{"compound": "hcp aluminium", "space_group": "P6_3/mmc, #194", "system": "(10-11) surface, film 10.9 angstroms in thickness", "method": "HSEsol", "density of states within about 0.2 eV of the Fermi energy [states/eV per atom]": 0.419}
{"compound": "In2Ti2N", "space_group": "R-3m, #166", "system": "(10-11) surface, film 8.1 angstroms in thickness", "method": "LDA", "density of states within about 0.2 eV of the Fermi energy [states/eV per atom]": 0.682}